## zinc-blende GaAs in F-43m, Ga–Si defect pair (Ga(As)–Si(As)), charge 0, spin 1/2, about C1 symmetry, nucleus: As with 4 Ga at 2.45 to 2.47 Å, 4.01 Å from the atom with the most spin
PBEsol on HSE06 geometries results
remark: sensitive to the k-mesh; the isotropic part lacks core polarization; in a test radical the isotropic part was over 25% off the all-electron value
isotropic hyperfine coupling to arsenic-75: 25.5 MHz
⁷⁵As anisotropic hyperfine constant b (A∥ = a + 2b): 22.2 MHz